First-principles data

AuNaS (space group Cmcm, #63) by GGA-PBEsol → lowest q = 0 optical phonon frequency ν_opt (minus sign if imaginary) 32.45 cm-1, direction-averaged optical dielectric constant 5.644, average κL at 300 K 1.167 W/mK, Tr(κL)/3 at 300 K with zero isotopic mass variance 1.169 W/mK, direction-averaged n(0) 2.376
Ni₄PdCo (space group Cmmm, #65) by r²SCAN → lowest q = 0 optical phonon frequency ν_opt (minus sign if imaginary) 146.7 cm-1
Ag₂RbFrTe₂ (space group P3̄m1, #164), under 1.5 GPa by PET-MAD-S 1.6+D3(BJ) (machine-learned potential) (remark: without LO-TO splitting) → maximum zone-center phonon frequency (no LO-TO splitting) 144 cm-1
Zn₃RuPt₂Zr₃ (space group P6̄2m, #189) by PET-OMAD-S (machine-learned potential) → bulk modulus 152 GPa
Ca4MgTe5 (space group R-3m) by GAM → effective mass of electrons 0.44 m₀
RhMgSi (space group P6̄2m, #189) by GGA-PBEsol → ΔHf -0.6 eV atom⁻¹
ZnAu₂Ni (space group P4/mmm, #123) by GGA-PBEsol → ρ 14.96 g/cc, mean nearest-neighbor separation 2.711 Å, a 3.917 Å, unit-cell parameter c 3.749 Å, average Au-site bond length (12 nearest neighbors) 2.730 Å
Ag2ScSn (space group P4/mmm) by GGA-PBEsol (remark: without LO-TO splitting) → maximum zone-center phonon frequency (no LO-TO splitting) 226 cm-1